Simulation summary

DFT-PBEsol predicts that Be₂Si₂Bi₃Sb (C2) has a bulk modulus B of 54 GPa. DFT-PBEsol gives AlSnO₃ (aluminum tin oxide) (P3̄1m) a bulk modulus B of 109 GPa.